Computed values

NiRh4Ga3 intermetallic [R-3m] | DFT-r2SCAN | interband ε_2 at 3 eV: 13 | interband ε_2 at 5 eV: 5.5
Mg2TeS [I-42d] | GW (G0W0 from r2SCAN) | computed band gap: 4.28 eV